Calculated properties

Formula & Symmetry & Case & Method & Remark & Highest optical phonon frequency at Γ [cm-1] \\
\hline
CoF$_{6}$W & R$\bar{3}$ & - & r²SCAN & without LO-TO splitting & 606 \\
NaO2Cl & C2/c & +1% uniaxial strain along [001], other dimensions held & r2SCAN+D3(BJ) & without LO-TO splitting & 842 \\
AgCu$_{2}$SbTe$_{4}$ & I$\bar{4}$2m & biaxial ε$_{∥}$ = -1.5%, (110) plane & r²SCAN & without LO-TO splitting & 178 \\
Ga$_{5}$InP$_{6}$ & P31m & - & r²SCAN & without LO-TO splitting & 387 \\